Crystal  Space group  System  Method  Remark  Result
rhombohedral Sc₂Zr₃Zn₂  R3m  -  DFT-PBEsol  -  VRH shear modulus G 41.30 GPa; Hill Young's modulus EH 107.2 GPa; C11 158.1 GPa; C12 57.36 GPa; C13 48.87 GPa; C33 168.1 GPa
trigonal ordered In₀.₅Ga₀.₅Se  P3m1  nanosheet, layer number N = 1  r2SCAN+D3(BJ)  doubtful  electron affinity (EA) 4.0 eV
tetragonal U₂N₂Te  I4/mmm  (101) surface plane, thickness t = 11.0 Å  DFT (r2SCAN)  -  magnetization M 0.8 Bohr magnetons per atom
Sc2Co3Cu2Au2  Fmm2  -  DFT-PBEsol  -  electronic density of states near the Fermi level (within about 0.4 eV) 0.731 states/eV per atom; degree of spin polarisation around EF -33.16 %; maximum site-projected spin moment 1.363 μB
monoclinic gadolinium scandate (GdScO₃)  P2₁/m  (001) surface plane, thickness t = 12.0 Å  hybrid DFT (HSE06)  -  maximum site-projected spin moment 6.936 μB
monoclinic cadmium pyroniobate (Cd₂Nb₂O₇)  C2/m  -  DFT-PBEsol  -  enthalpy of formation -2.2 eV per atom
β-gallium selenide  -  Be-for-Ga substitution, with 6.25% beryllium  HLE17  doubtful  total magnetization of the cell 0.463 μB; maximum site-projected spin moment 0.038 μB
PtAg2  P-3m1  (10-11) surface, 4.6 Å film  HISS  -  vacuum work function 4.9 eV